First-principles data

| compound | symmetry | system | method | remark | cell volume per atom [Å^3/atom] |
|---|---|---|---|---|---|
| NbTiN2 | P4/mmm | - | DFT-PBEsol | - | 9.9 |
| Al2TiRu | Fm-3m | - | DFT-PBE | - | 14.7 |
| InSe | Pnnm | - | PET-MAD-S 1.6 (machine-learned potential) | doubtful: it relaxed to a cell whose proportions differ from the given one's by over 8% | 27.6 |
| InScY2N4 | C2/m | -1% isotropic strain within the (100) plane | PET-MAD-S 1.6 (machine-learned potential) | - | 13.1 |
| Na6CSe | P-6m2 | - | DFT (LDA) | - | 21.2 |
| Ta5ZrCN5 | P3m1 | - | DFT (LDA) | - | 10.6 |
| GeSi3C3Sn | Cm | +0.5% biaxial strain in the (100) plane | DFT-PBE | - | 14.2 |
| Al4InCuS8 | R3m | - | DFT-PBE | - | 18.9 |